Calculations on interstitial H in Ag2GeSe2S (Cmc21) with r²SCAN+rVV10, against HSE06's band edges yield a defect's deepest level, from the nearer band edge of 0.38 eV, a defect's donor level, below the conduction-band bottom of 0.38 eV, a defect's acceptor level, above the valence-band top of 0.69 eV and a formation energy of interstitial H⁺ at the valence-band top of 0.65 eV.
Calculations on interstitial Al in Ir3Si5 (P21/c) with r²SCAN, against HSE06's band edges yield a defect's deepest level, from the nearer band edge of 0.65 eV.